DFT results

Calculations on a neutral Hf-on-Ti antisite in Ti2HfCN2 (I4/mmm) (30-atom cell) with DFT (PBE) yield a density of states N(E) averaged over approximately EF ± 0.4 eV of 0.350 states/eV per atom. Calculations on vanadium metal (Im-3m) with DFT (PBEsol) yield an a-axis length of 2.959 Å, a theoretical density of 6.529 g/cm³, a mean nearest-neighbor separation of 2.563 Å and an average distance from V to its 8 nearest neighbors of 2.563 Å. In the lab, it shows a = 3.028 Å (contains 0.038 wt% O and 0.021 wt% N, X-ray diffraction) and a density of 6.1 g/cm³ (bcc). With r2SCAN meta-GGA, we obtain for the (010) surface of Pt2Mo-type VNi2 (Immm) (7.0 Å film) (remark: doubtful: it includes the strain energy of another functional's geometry) a surface energy of 3.15 J/m2. With rev-vdW-DF2, we obtain for the (11-20) surface of CoNiSi4 (R-3m) (7.5 Å film) (remark: doubtful: it includes the strain energy of another functional's geometry) a surface energy of 1.70 J/m2. Calculations on the point defect Nb(Mo) in MoTiSeTe3 (P3m1) (1/4 substitution) with PET-OMat-S (machine-learned potential) (remark: doubtful: it includes the strain energy of another functional's geometry) yield a substitution energy E_sub of -0.49 eV. Calculations on a (010)-oriented NiPtSi2 surface (Pmc2_1) (d_slab = 11.7 Å) with SevenNet-0 (machine-learned potential) yield a surface energy of 1.61 J/m2. Calculations on the (010) surface of Hf2V2CN3 (C2/m) (7.7 Å film) with DFT-LDA (remark: doubtful: it includes the strain energy of another functional's geometry) yield a surface energy of 3.23 J/m2. With PBE+D3(BJ), we obtain for a (001)-oriented rock-salt zinc monoxide surface (d_slab = 8.5 Å) an EA of 4.36 eV. Experimentally, ZnO (P63mc) has an electron affinity of 4.4 eV (approximate value). With WC, we obtain for a neutral In-on-As antisite in Ni6InAs (P4/mmm) (32-atom cell, from the pure elements) (remark: doubtful: it includes the strain energy of another functional's geometry) a defect formation enthalpy ΔHf of 0.73 eV. Calculations on a (010) film of FeCoB2 (about 8 Å thick (on the ordered crystal's own axes), with Ni for the outermost Fe) with DFT-LDA yield a density of states N(E) averaged over approximately EF ± 0.2 eV of 0.694 states/eV per atom, a spin polarisation in the vicinity of the Fermi level of -12.11 % and a largest atomic spin magnetic moment of 0.837 μB. Calculations on CdMgGe2As4 (I-4) with DFT (PBEsol) (remark: doubtful: the gap is so narrow that the bands may be inverted) yield an effective mass of electrons of 0.03 m_0. Calculations on ZnHfO3 (R32) with DFT (PBE) yield a mean atomic volume of 12.0 Å³/atom. With bond-order (force field), we obtain for ZnCdTe2 (P-4m2) a ΘD (elastic) of 198.0 K. Calculations on a (100)-oriented WNb surface (Cmmm) (d_slab = 8.1 Å) with DFT (PBE) yield a density of states N(E) averaged over approximately EF ± 0.2 eV of 1.036 states/eV per atom. With HSE06@PBE, we obtain for the (001) surface of NaBiSe2 (Fd-3m) (9.1 Å film) an ionisation energy of 5.21 eV. With DFT (PBE), we obtain for a (11-20)-oriented GaCaGeH surface (P3m1) (d_slab = 10.4 Å) a height difference between the highest and lowest nuclei in the film of 10.45 Å and a min. internuclear distance of 1.693 Å.